Computed values

Within CCSD(T)//ωB97X-D3(BJ), the gas-phase dissociation Si(O)Me2 → Si(O)Me + CH3 (remark: not checked against measurements) is found to have a bond dissociation energy at 0 K of 3.61 eV. the gas-phase dissociation Ir(EtCp)(C2H4) → Ir(C2H4) + EtCp was studied in r2SCAN-D4//ωB97X-D3(BJ) (remark: not checked against measurements), where its bond dissociation energy at 0 K equals 3.90 eV. Within CCSD(T)//ωB97X-D3(BJ), the reaction ReO₂F(g) → ReO₂(g) + F(g) (remark: not checked against measurements; some of this molecule's thresholds have a large triples correction) is found to have a bond dissociation energy at 0 K of 6.04 eV. Within CCSD(T)//ωB97X-D3(BJ), the reaction GaCl₃(C₂H₄)(g) → GaCl₂(C₂H₄)(g) + Cl(g) (remark: not checked against measurements) is found to have a bond dissociation energy at 0 K of 4.15 eV. Within ωB97M-V//ωB97X-D3(BJ), the reaction BrF₅(g) → BrF₄(g) + F(g) (remark: not checked against measurements) is found to have a bond dissociation energy at 0 K of 2.40 eV. Within PBE0-D3(BJ)//ωB97X-D3(BJ), the loss of CO from HfCl₄(CO) to give HfCl₄ in the gas phase (remark: not checked against measurements) is found to have a bond dissociation energy at 0 K of 0.28 eV. the gas-phase dissociation Si(tBu)Cl2 → Si(tBu)Cl + Cl was studied in B2GP-PLYP-D3(BJ)//ωB97X-D3(BJ) (remark: not checked against measurements), where its bond dissociation energy at 0 K equals 3.46 eV. the gas-phase dissociation HfCl3(NEtMe) → HfCl3 + NEtMe was studied in PBE0-D3(BJ)//ωB97X-D3(BJ) (remark: not checked against measurements), where its bond dissociation energy at 0 K equals 4.11 eV. Within r2SCAN-D4//ωB97X-D3(BJ), the gas-phase dissociation YHEt2 → YHEt + C2H5 (remark: not checked against measurements) is found to have a bond dissociation energy at 0 K of 2.64 eV. Within PBE0-D3(BJ)//ωB97X-D3(BJ), the gas-phase dissociation TeMeCl → TeCl + CH3 (remark: not checked against measurements) is found to have a bond dissociation energy at 0 K of 2.22 eV. the gas-phase dissociation AuMe(CNMe) → Au(CNMe) + CH3 (CNMe: methyl isocyanide) was studied in CCSD(T)//ωB97X-D3(BJ) (remark: not checked against measurements), where its bond dissociation energy at 0 K equals 3.48 eV. Within ωB97M-V//ωB97X-D3(BJ), the gas-phase dissociation ZnCl2(PH3) → ZnCl2 + PH3 (remark: not checked against measurements) is found to have a bond dissociation energy at 0 K of 0.37 eV. Within ωB97M-V//ωB97X-D3(BJ), the gas-phase dissociation Ru(allyl)(CO)3 → Ru(allyl)(CO)2 + CO (remark: not checked against measurements) is found to have a bond dissociation energy at 0 K of 1.00 eV. the gas-phase dissociation BH(NMe3) → B(NMe3) + H was studied in ωB97M-V//ωB97X-D3(BJ) (remark: not checked against measurements; a ground state's spin is unsure), where its bond dissociation energy at 0 K equals 3.69 eV. Within r2SCAN-D4//ωB97X-D3(BJ), the gas-phase dissociation MnCp(NH2) → Mn(NH2) + Cp (remark: not checked against measurements; a ground state's spin is unsure) is found to have a bond dissociation energy at 0 K of 3.23 eV. Within B2GP-PLYP-D3(BJ)//ωB97X-D3(BJ), the loss of OH from MoO₂(OH)₂ to give MoO₂(OH) in the gas phase (remark: not checked against measurements) is found to have a bond dissociation energy at 0 K of 4.69 eV. Within B2GP-PLYP-D3(BJ)//ωB97X-D3(BJ), the gas-phase dissociation SiH3(CH2tBu) → SiH3 + CH2tBu (remark: not checked against measurements) is found to have a bond dissociation energy at 0 K of 3.56 eV. the loss of CO from RuI₂(CO)₄ to give RuI₂(CO)₃ in the gas phase was studied in r2SCAN-D4//ωB97X-D3(BJ) (remark: not checked against measurements), where its bond dissociation energy at 0 K equals 1.40 eV. the gas-phase dissociation InH3(NCMe) → InH3 + MeCN (NCMe: acetonitrile) was studied in ωB97M-V//ωB97X-D3(BJ) (remark: not checked against measurements), where its bond dissociation energy at 0 K equals 0.53 eV. the gas-phase dissociation ZrCl3(SMe) → ZrCl3 + SMe was studied in PBE0-D3(BJ)//ωB97X-D3(BJ) (remark: not checked against measurements), where its bond dissociation energy at 0 K equals 3.53 eV. the gas-phase dissociation CCl3I → CCl3 + I was studied in ωB97M-V//ωB97X-D3(BJ) (remark: not checked against measurements), where its bond dissociation energy at 0 K equals 1.56 eV. the reaction OsO₃F(g) → OsO₂F(g) + O(g) was studied in B2GP-PLYP-D3(BJ)//ωB97X-D3(BJ) (remark: not checked against measurements), where its bond dissociation energy at 0 K equals 3.82 eV. the gas-phase dissociation GeMe3(NC4H8) → GeMe2(NC4H8) + CH3 (ligand: pyrrolidino) was studied in B2GP-PLYP-D3(BJ)//ωB97X-D3(BJ) (remark: not checked against measurements), where its bond dissociation energy at 0 K equals 3.26 eV. Within PBE0-D3(BJ)//ωB97X-D3(BJ), CrCl → Cr + Cl (gas phase) (remark: not checked against measurements) is found to have a bond dissociation energy at 0 K of 3.76 eV.